Computed values

formula	case	method	Ti–C distance (bond broken in the reaction) [Å]	titanium-carbon bond order from Mayer analysis for the bond that the reaction breaks	Al–C distance (bond broken in the reaction) [Å]	aluminum-carbon bond order from Mayer analysis for the bond that the reaction breaks	Ti–C distance (bond formed in the reaction) [Å]	Ti-C MBO (bond formed on reaction)
the transition state of the gas-phase ligand exchange TiCpCl3 + Al(CH3)3 → Ti(CH3)Cl3 + Al(CH3)2Cp	singlet path, step 1 of 2	ωB97X-D3(BJ)	2.37	1.35	2.03	0.69	2.42	0.54